First-principles data

At the DD-PBE0 on HSE06 geometries level, C on O's site next to N on O's site in HfO2 in Pca21 (charge 0, spin 1/2, on the O site with 4 Hf at a mean 2.18 Å and the O site with 4 Hf at a mean 2.18 Å, about C1 symmetry, nucleus: Hf with 6 O at 2.03 to 2.38 Å and 1 C at 2.57 Å, 2.57 Å from the atom with the most spin) (remark: the electron may be partly the host's own; the isotropic part lacks core polarization) shows an isotropic ¹⁷⁷Hf hyperfine coupling a of 35.6 MHz and an axial ¹⁷⁷Hf hyperfine coupling b (A∥ = a + 2b) of 6.54 MHz.